We ran rVV10 on Sr$_{2}$AsPS$_{6}$ (R3, #146) and found that its lowest optical phonon at the zone centre (negative if imaginary) is 52.52 cm⁻¹.
We ran MACE-MPA-0+D3(BJ) (machine-learned potential) on Ca$_{3}$BeN$_{2}$O (P4/mmm, #123) and found that its lowest optical phonon at the zone centre (negative if imaginary) is 126.4 cm⁻¹.
We ran r²SCAN on Pb2SnSe3 (Immm) and found that its lowest optical phonon at the zone centre (negative if imaginary) is -61.55 cm⁻¹.
When ZnHgS$_{2}$ (Pmn2$_{1}$, #31) (ε$_{biax}$ = -1.5% in the (001) plane) is calculated with PET-OMAD-S (machine-learned potential), the lowest optical phonon at the zone centre (negative if imaginary) is 18.36 cm⁻¹.